DFT results

Within rev-vdW-DF2, solid In(C8H7F3NO2)3 (C8H7F3NO2 has SMILES Cc1nc(C=C([O-])C(F)(F)F)oc1C) (molecular crystal, space group Pbca, 8 formula units per primitive cell, hypothetical packing copied from the Al analogue) is found to have a ρ of 1.803 g cm⁻³, a shortest lattice parameter of 16.315 Å, a second-largest lattice constant of 17.986 Å and a maximum lattice parameter, max(a, b, c) of 18.408 Å.
solid Zr(CH2tBu)(C5H5)2(Me) (CH2tBu has SMILES CC(C)(C)[CH2-]) (molecular crystal, space group Pbca, Z = 8) was studied in rev-vdW-DF2, where its ρ equals 1.429 g cm⁻³, its shortest lattice parameter equals 7.989 Å, its second-largest lattice constant equals 16.462 Å and its maximum lattice parameter, max(a, b, c) equals 21.743 Å.
Within DFT-PBEsol, randomly distributed substitutional P on Al sites in Al2Cu (#140) (4% of Al sites, equivalent to 2.9 per 100 total lattice sites) is found to have a ρ of 4.54 g cm⁻³ and a volume change relative to the perfect crystal with the same number of lattice sites (uncertainty at least 0.5 percentage points) of -0.7 %.
N atoms dispersed at random in the lattice interstices of Mo3Si (#223) (concentration of 6.2 per 100 host sites) was studied in DFT-PBEsol, where its ρ equals 8.95 g cm⁻³ and its volume change relative to the perfect crystal with the same number of lattice sites (uncertainty at least 0.5 percentage points) equals 3.9 %.
Randomly distributed substitutional Ru on Ni sites in AlNi (#221) (24% of Ni sites, equivalent to 11.8 per 100 total lattice sites) was studied in DFT-PBEsol, where its ρ equals 6.55 g cm⁻³ and its volume change relative to the perfect crystal with the same number of lattice sites (uncertainty at least 0.5 percentage points) equals 3.9 %.
Within r²SCAN+rVV10, tetragonal Hf0.5Zr0.5O2:Al,Ta (P42/nmc, 6.25% Al and 6.25% Ta relative to all cations) (in-plane lattice fixed to the polar phase's (001) plane at 0% biaxial strain, most stable orientation of this phase, one Hf14Zr14Al2Ta2O64 special quasirandom structure) (remark: the tetragonal cell is distorted, and is tetragonal only on average) is found to have a mass density of 8.173 g cm⁻³ and an effective polar phonon frequency of 241 cm⁻¹.
Randomly placed Al atoms on Si sites in CoSi2 (Fm-3m) (2.9 per 100 lattice sites, or 4% of the Si sites) was studied in DFT-PBEsol, where its ρ equals 5.06 g cm⁻³ and its volume change relative to the perfect crystal with the same number of lattice sites (uncertainty at least 0.5 percentage points) equals 0.6 %.
Within rev-vdW-DF2, solid Os(C18H30)(cod) (C18H30 has SMILES CCc1c(CC)c(CC)c(CC)c(CC)c1CC) (molecular crystal, space group P-1, Z = 2 in the primitive cell, hypothetical structure based on the Ru analogue) is found to have a ρ of 1.668 g cm⁻³.
Within rev-vdW-DF2, solid Cr(C5H5)(CO)3H (molecular crystal, space group P21/c, 4 formula units per primitive cell) is found to have a ρ of 1.704 g cm⁻³, a lattice parameter (unique axis) of 7.118 Å and a wavenumber of the lowest-lying optical phonon at the Brillouin zone center of 24 cm⁻¹.
Within r²SCAN+rVV10, monoclinic (P21/c) Hf0.5Zr0.5O2 with Al on 6.25% of the cation sites and Cl on 3.12% of the anion sites (stress-free, one quasi-random Hf15Zr15Al2O62Cl2 cell) is found to have a mass density of 7.639 g cm⁻³ and an effective polar phonon frequency of 338 cm⁻¹.
Within rev-vdW-DF2, solid Mn(C13H19)(CO)2 (C13H19 has SMILES C=CCCc1c(C)c(C)c(C)[c-]1C) (molecular crystal, space group P21/c, Z = 4 in the primitive cell, hypothetical structure based on the Re analogue) is found to have a ρ of 1.470 g cm⁻³ and a lattice parameter (unique axis) of 13.647 Å.
P21/c HfO2 with C substituting on 3.12% of anion sites, charge-balanced by O vacancies at 3.12% site concentration (unstrained Hf32C2O60 supercell) was studied in r²SCAN+rVV10, where its mass density equals 10.040 g cm⁻³ and its effective polar phonon frequency equals 350 cm⁻¹.